- ordered AlTe0.25Se0.25S0.5, neutral V(Te) defect in a sheet, 32-atom cell, from the pure elements: DFT-PBEsol E_f 1.8 eV
- (11-20)-oriented rhombohedral yttrium monoaluminate surface (R-3c), 5.3 Å film: DFT-PBE theoretical energy gap 3.9 eV